DFT results

Compound; Space group; System; Functional; Remark; Result
ZnO; -; substitutional N impurity at the O site, -1 charge state, 1 × 10²⁰ defects per cm³, excluding scattering by free carriers, isotropic average; PBEsol (partly with r²SCAN force constants) + T-matrix and Boltzmann transport; "the same calculation in r2SCAN missed its lab check on dopants that give free carriers; the defect's scattering is probably a little low"; "lattice contribution to thermal conductivity at 300 K including boundary scattering with L_b = 20 nm 9.94 W/m·K; lattice contribution to thermal conductivity at 300 K including boundary scattering with L_b = 100 nm 19.7 W/m·K; lattice contribution to thermal conductivity at 300 K including boundary scattering with L_b = 1000 nm 32.8 W/m·K"
In2O3 in the amorphous state; -; O atom (neighbours In at 2.11 Å (which has 5 O), In at 2.13 Å (6 O), In at 2.16 Å (6 O), In at 2.44 Å (5 O)), melt-quench model no. 4, without defects; r²SCAN ΔSCF; "not checked against measurements; a learned potential made the glass"; ΔBE(O 1s) relative to the O mean in the defect-free film 0.03 eV
NbAs; I41md; free-standing 0.59 nm thick (001) film, 4 atomic layers, unlike faces with the top one Nb-terminated, with 8.3 Cl atoms/nm² adsorbed in an ordered layer on the top face; r²SCAN; -; "relaxed d_1,2 (top layer = 1) 1.025 angstrom; relaxed d_2,3 (top layer = 1) 1.951 angstrom; relaxed d_3,4 (top layer = 1) 1.032 angstrom"
H2 adsorbed on Mo/N-terminated β-Mo2N(001); -; -; rev-vdW-DF2; -; "closest H(ads)–Mo(surf) contact 1.92 angstrom; d(H–H) in the adsorbate 0.86 angstrom"
Mg–As pair (neutral atoms, isolated); -; ΔE = E_pair − ΣE_atom, lowest electronic state identified; scalar-relativistic Hartree-Fock; not checked against measurements; "potential energy of interaction with the atoms 1.1 Å apart 45.88 eV; potential energy of interaction with the atoms 1.2 Å apart 32.34 eV; potential energy of interaction with the atoms 1.3 Å apart 23.37 eV; potential energy of interaction with the atoms 1.4 Å apart 17.14 eV; potential energy of interaction with the atoms 1.5 Å apart 12.68 eV; potential energy of interaction with the atoms 1.6 Å apart 9.296 eV"
P–Y pair (neutral atoms, isolated); -; ΔE = E_pair − ΣE_atom, lowest electronic state identified; scalar-relativistic LDA; not checked against measurements; "potential energy of interaction with the atoms 0.5 Å apart 1147.6 eV; potential energy of interaction with the atoms 0.6 Å apart 645.8 eV; potential energy of interaction with the atoms 0.7 Å apart 397.4 eV; potential energy of interaction with the atoms 0.8 Å apart 260.9 eV; potential energy of interaction with the atoms 0.9 Å apart 172.9 eV; potential energy of interaction with the atoms 1 Å apart 113.5 eV"
gas-phase dissociation GeMe3(NCO)⁺ → GeMe3⁺ + NCO; -; -; ωB97M-V//ωB97X-D3(BJ); not checked against measurements; energy of dissociation at 0 K 1.27 eV
one Li atom on free-standing monolayer 1T-SnS2 with two S vacancies, one in each face and as close as they can be; -; -; HSE06+rVV10 on r²SCAN+rVV10 geometries; not checked against measurements; permeation barrier across the sheet, referenced to the landing site 1.21 eV
amorphous multicomponent oxide with In, Ga and Zn cations in a mole ratio of 3:2:1; -; O atom (bonded to 3 In at 2.10 to 2.14 Å), melt-quench model no. 1, without defects; LAK on r²SCAN geometries; "such values missed their lab check; a learned potential made the glass"; NQCC C_Q for ¹⁷O 4.94 MHz
cubic Rh; Fm-3m; bound vacancy–phosphorus pair, P neighboring 12 Rh, incl. vacancy formation, μ_P from PH3 with H2 as product; r²SCAN; not checked against measurements; solution energy E_sol excluding zero-point energy -0.31 eV
conversion of Si(OH)3(NH2) and H2O to NH3 and Si(OH)4 in an aqueous medium; -; 1 molar in pure water, molecules treated as undissociated, explicit solvent omitted; LC-ωPBE-D3(BJ)/SMD//B3LYP-D4; checked against only a few measurements; Δ_rG(25 °C) -41.1 kJ mol⁻¹
freestanding (101)-oriented tetragonal ZrO2 (P42/nmc) thin film with a thickness of 6 cation layers; -; surface cell repeated 1 by 2, nothing adsorbed, indexed using cell edges of 3.6, 3.6 and 5.2 Å; r²SCAN+rVV10; "not checked against measurements; the k-mesh can miss a band edge"; "E_vac − E_VBM averaged over both surfaces 7.34 eV; mean electron affinity of the two faces 2.87 eV; computed band gap (counting any surface states) 4.47 eV"
Ir(cyclo[CCH2CH2CHCHCH2CH2CH])(MeCp) adsorbed on Ir(211); -; -; r²SCAN+rVV10//rev-vdW-DF2; "the same calculation in rev-vdW-DF2 missed its lab check; some starts fell apart, so it may be short-lived"; formation energy relative to Ir(s), CH4(g) and H2(g) 10.74 eV
aqueous cleavage of the Si-H bond of SiH(SiH3)2-H (a cluster model of silicon) by HO2⁻ (keeping its O-O bond); -; 3 extra explicit H2O, [etchant] = 1 M, associative pathway; ωB97M-V/SMD//B3LYP-D4; "this method missed its lab check; the change with temperature is unreliable"; "ΔG‡ at 80 °C (maximum rise in G from the reactants or any prior minimum) 85.3 kJ mol⁻¹; per-bond log10 TST rate (rate in s⁻¹) for 1 M etchant at T = 80 °C 0.2"
alpha-GeTe; R3m; substitutional Rh impurity at the Ge site; HSE; "spin-orbit coupling matters here, and is left out; less sure for a partly filled d or f shell; this method missed its lab check"; "(2-/3-) level relative to the valence band maximum 0.29 eV; (2-/3-) level's depth below the conduction band minimum 0.44 eV"
amorphous multicomponent oxide with In, Ga and Zn cations in a mole ratio of 1:1:2; -; In atom (bonded to 4 O at 1.99 to 2.11 Å), melt-quench model no. 1, without defects; r²SCAN with semicore states; "such values missed their lab check, which had only other elements; a learned potential made the glass"; ¹¹⁵In quadrupole coupling C_Q (eQV_zz/h) -375 MHz